{"compound": "Al2O3/Si(001)", "system": "Si atom (bonded to 1 F at 1.60 Å, 1 O at 1.65 Å and 2 Si at 2.31 to 2.33 Å; bonded to the added F; 0.8 Å into the Si from the interface) at a Si dangling bond (backed by two Si and one O) with added F (charge 0; 0.2 Å into the Si from the interface) in a stack", "method": "HSE06 ΔSCF", "remark": "atoms' shifts narrowly missed their lab check; one small model of the interface; the frozen core made Si's shifts 12% too large in test molecules", "defect-induced shift in the Si 2p binding energy of the same atom [eV]": 1.00}
{"compound": "La-doped HfO2/SiO2 on Si(001)", "system": "Si atom (bonded to 1 P at 2.33 Å and 3 Si at 2.35 to 2.37 Å; bonded to the added P; 1.8 Å into the Si from the Si/SiO2 interface at the channel's lower face) at a Si dangling bond (backed by two Si and one O) with P in place of the Si (charge 0; 0.3 Å into the Si from the Si/SiO2 interface at the channel's lower face) in a stack", "method": "r2SCAN ΔSCF on HSE06 geometries", "remark": "atoms' shifts narrowly missed their lab check; one small model of the interface; the frozen core made Si's shifts 12% too large in test molecules", "defect-induced shift in the Si 2p binding energy of the same atom [eV]": 0.27}
{"compound": "SiO2 on Si(111)", "system": "Si atom (bonded to 3 O at 1.62 to 1.64 Å and 1 Si at 2.45 Å; 1.3 Å from the defect's centre; 6.1 Å into the amorphous SiO2 from the other interface) at an O vacancy (charge 0; 5.6 Å into the amorphous SiO2 from the interface) in a stack", "method": "HSE06 ΔSCF", "remark": "atoms' shifts narrowly missed their lab check; one small model of the interface; the frozen core made Si's shifts 12% too large in test molecules; includes this model's interface dipole", "Si 2p binding energy shift with respect to the average in the interior of defect-free silicon [eV]": 3.00}
{"compound": "a-ZrO2/a-SiO2 stack", "system": "Si atom (bonded to 4 O at 1.57 to 1.73 Å; 2.2 Å from the defect's centre; 1.5 Å into the amorphous SiO2 from the interface) at an O vacancy (charge +2; 3.1 Å into the amorphous SiO2 from the interface) in a stack", "method": "PBEsol ΔSCF on HSE06 geometries", "remark": "atoms' shifts narrowly missed their lab check; one small model of the interface; the frozen core made Si's shifts 12% too large in test molecules; not converged with the cell's size", "Si 2p XPS peak shift toward higher binding energy from the average position inside the amorphous SiO2 before the defect is introduced [eV]": 0.48, "Si 2p initial-state shift with respect to the average binding energy in the interior of the amorphous SiO2 without the defect [eV]": 0.73}
{"compound": "GaAs", "system": "silicon–lithium defect pair (Si_As–Li_i), charge 0, atom: Si with 4 Ga at 2.38 to 2.42 Å and 1 Li at 2.46 Å, part of the defect", "method": "HSE06 ΔSCF on r2SCAN geometries", "remark": "such values missed their lab check; one k-point can split like atoms by about 0.3 eV; the frozen core may make Si's shifts 10 to 20% too large", "Si 2p BE shift referenced to the silicon-on-gallium defect with charge +1 [eV]": -2.62}
{"compound": "SiO2 on (1-100)-oriented GaN", "system": "Si atom (bonded to 1 H at 1.44 Å and 3 O at 1.59 to 1.60 Å; bonded to the added H; 1.9 Å into the amorphous SiO2 from the interface) at an N vacancy with added 2 H (charge 0; spin moment 1 μB; 0.3 Å into the amorphous SiO2 from the interface) in a stack", "method": "HSE06 ΔSCF", "remark": "atoms' shifts narrowly missed their lab check; one small model of the interface; the mean of any spin-split line; atoms move off their sites; a lower structure may be missing; the frozen core made Si's shifts 12% too large in test molecules", "defect-induced shift in the Si 2p binding energy of the same atom [eV]": -0.27}
{"compound": "HfSiO4", "space_group": "I41/amd", "system": "Si on Hf's site next to interstitial H, charge +1, atom: Si with 5 O at 1.69 to 1.96 Å and 1 Si at 2.53 Å, part of the defect", "method": "r2SCAN ΔSCF", "remark": "such values missed their lab check; the frozen core may make Si's shifts 10 to 20% too large", "Si 2p BE shift vs. pristine crystal [eV]": 2.64, "initial-state component of the silicon 2p XPS chemical shift, referenced to the defect-free host [eV]": 2.86, "final-state contribution to the Si 2p core-level shift relative to the perfect crystal [eV]": -0.22}
{"compound": "coherently strained Si0.5Ge0.5 on (001) silicon", "system": "Si atom (bonded to 4 Si at 2.34 to 2.43 Å; 2.3 Å from the defect's centre; 2.0 Å into the Si from the interface) at a Si vacancy (charge -1; spin moment 1 μB; 3.4 Å into the Si from the interface) in a stack", "method": "r2SCAN ΔSCF on HSE06 geometries", "remark": "atoms' shifts narrowly missed their lab check; one small model of the interface; the mean of any spin-split line; atoms move off their sites; the frozen core made Si's shifts 12% too large in test molecules", "defect-induced shift in the Si 2p binding energy of the same atom [eV]": -0.36}
{"compound": "Si3N4/Al0.25Ga0.75N structure with polar interfaces", "system": "Si atom (bonded to 4 N at 1.68 to 1.89 Å; 3.3 Å from the defect's centre; 5.0 Å into the amorphous Si3N4 from the interface at the N face (000-1) of Al0.25Ga0.75N) at an N vacancy (charge +3; 3.7 Å into the amorphous Si3N4 from the interface at the N face (000-1) of Al0.25Ga0.75N) in a stack", "method": "PBEsol ΔSCF on HSE06 geometries", "remark": "atoms' shifts narrowly missed their lab check; one small model of the interface; includes a wider rearrangement of the stack; atoms move off their sites; a bond of the stack has broken; the frozen core made Si's shifts 12% too large in test molecules", "defect-induced shift in the Si 2p binding energy of the same atom [eV]": 1.23, "initial-state contribution to the Si 2p core-level shift relative to the same atom without the defect [eV]": 1.23, "final-state (screening) contribution to the Si 2p binding energy shift relative to the same atom in the defect-free structure [eV]": 0.00}
{"compound": "Si4O5N2 on Si(001)", "system": "Si atom (bonded to 3 O at 1.59 to 1.73 Å and 1 N at 1.68 Å; 1.8 Å from the defect's centre; 1.4 Å into the amorphous Si4O5N2 from the interface) at an N vacancy (charge +1; 1.9 Å into the amorphous Si4O5N2 from the interface) in a stack", "method": "r2SCAN ΔSCF on HSE06 geometries", "remark": "atoms' shifts narrowly missed their lab check; one small model of the interface; atoms move off their sites; the frozen core made Si's shifts 12% too large in test molecules", "defect-induced shift in the Si 2p binding energy of the same atom [eV]": 1.47}
{"compound": "SiO2 on 4H-SiC(0001) and (000-1)", "system": "Si atom (bonded to 3 O at 1.60 to 1.61 Å and 1 F at 1.60 Å; bonded to the added F; 2.6 Å into the amorphous SiO2 from the interface at the Si face (0001) of 4H-SiC) at an O vacancy with added F (charge 0; spin moment 1 μB; 1.0 Å into the amorphous SiO2 from the interface at the Si face (0001) of 4H-SiC) in a stack", "method": "HSE06 ΔSCF", "remark": "atoms' shifts narrowly missed their lab check; one small model of the interface; the mean of any spin-split line; the frozen core made Si's shifts 12% too large in test molecules", "defect-induced shift in the Si 2p binding energy of the same atom [eV]": 0.77}
{"compound": "Hf0.5Zr0.5O2/SiO2 (IL)/Si(001)", "system": "Si atom (bonded to 1 H at 1.45 Å and 3 O at 1.61 to 1.71 Å; bonded to the added H; 1.2 Å into the amorphous SiO2 from the SiO2/Hf0.5Zr0.5O2 interface nearest the channel's lower face) at interstitial H (charge -1; 2.2 Å into the amorphous SiO2 from the SiO2/Hf0.5Zr0.5O2 interface nearest the channel's lower face) in a stack", "method": "r2SCAN ΔSCF on HSE06 geometries", "remark": "atoms' shifts narrowly missed their lab check; one small model of the interface; the frozen core made Si's shifts 12% too large in test molecules; includes this model's interface dipole", "Si 2p binding energy shift with respect to the average in the interior of defect-free silicon [eV]": 2.83}
{"compound": "(100)-oriented orthorhombic Hf0.5Zr0.5O2 on amorphous SiO2", "system": "Si atom (bonded to 3 O at 1.63 to 1.70 Å and 1 Si at 2.40 Å; 1.3 Å from the defect's centre; 0.7 Å into the amorphous SiO2 from the interface) at an O vacancy (charge 0; 1.9 Å into the amorphous SiO2 from the interface) in a stack", "method": "PBEsol ΔSCF on HSE06 geometries", "remark": "atoms' shifts narrowly missed their lab check; one small model of the interface; the alloy is an ordered stand-in; the frozen core made Si's shifts 12% too large in test molecules", "defect-induced shift in the Si 2p binding energy of the same atom [eV]": -0.42, "initial-state contribution to the Si 2p core-level shift relative to the same atom without the defect [eV]": -0.04, "final-state (screening) contribution to the Si 2p binding energy shift relative to the same atom in the defect-free structure [eV]": -0.38}
{"compound": "SiO2 on Si3N4", "system": "Si atom (bonded to 2 O at 1.63 to 1.66 Å, 1 N at 1.72 Å and 1 Si at 2.30 Å; 1.4 Å from the defect's centre; 0.5 Å into the amorphous SiO2 from the interface) at an O vacancy (charge 0; 0.2 Å into the amorphous SiO2 from the interface) in a stack", "method": "r2SCAN ΔSCF on HSE06 geometries", "remark": "atoms' shifts narrowly missed their lab check; one small model of the interface; the frozen core made Si's shifts 12% too large in test molecules", "defect-induced shift in the Si 2p binding energy of the same atom [eV]": -0.99}
{"compound": "zinc-blende BN", "system": "beryllium–silicon defect pair (Be_B–Si_B), charge 0, atom: Si with 4 N at 1.65 to 1.69 Å, part of the defect", "method": "HSE06 ΔSCF on r2SCAN geometries", "remark": "such values missed their lab check; the frozen core may make Si's shifts 10 to 20% too large", "Si 2p BE shift referenced to the silicon-on-boron defect with charge +1 [eV]": -0.81}
{"compound": "HfO2/Si(001)", "system": "Si atom (bonded to 1 O at 1.72 Å and 2 Si at 2.40 to 2.42 Å; 2.1 Å from the defect's centre; 0.3 Å into the Si from the interface) at an O vacancy with added 2 H (charge +2; 1.4 Å into the amorphous HfO2 from the interface) in a stack", "method": "PBEsol ΔSCF on HSE06 geometries", "remark": "atoms' shifts narrowly missed their lab check; one small model of the interface; the passivant doesn't stay bonded at the defect; the frozen core made Si's shifts 12% too large in test molecules", "Si 2p binding energy shift with respect to the average in the interior of defect-free silicon [eV]": 1.15, "Si 2p binding energy shift due to initial-state effects, relative to the line averaged over the silicon interior before the defect is introduced [eV]": 1.06, "final-state contribution to the Si 2p core-level shift relative to the mean line inside defect-free Si [eV]": 0.09}